Simulation summary

formula & case & theory & remark & ⁶⁷Zn quadrupolar coupling constant C_Q [MHz] & η (EFG) \\
\hline
amorphous InGaZnO4 of low density (5.24 g/cm³) & Zn atom (bonded to 4 O; 3.68 Å from the defect) at an O vacancy (charge 0; the missing O was bonded to 1 Ga and 3 Zn; nearest metals Ga at 1.6 Å, Zn at 1.7 Å, Zn at 2.5 Å, Zn at 2.6 Å and Zn at 3.7 Å) & DFT-r2SCAN & such values missed their lab check; a learned potential made the glass & 20.0 & 0.61 \\